Computed values

Q: What does r2SCAN+rVV10 give for BaAc2SbTe2 (P-3m1, no. 164)?
A: The formation energy per atom is -1.83 eV per atom.

Task: estimate the r²SCAN result for tetragonal potassium hexafluoroantimonate (P4_2/mcm, no. 132).
Answer: formation energy per atom -2.77 eV per atom